{"formula": "monoclinic Fe₆CoPtNi₄", "sg": "Cm", "xc": "DFT-r2SCAN", "D(E) averaged from about 0.4 eV below to about 0.4 eV above E_F [states/eV per atom]": 0.741, "spin polarization P close to the Fermi level [%]": -64.14, "largest on-site spin moment [μ_B]": 3.031}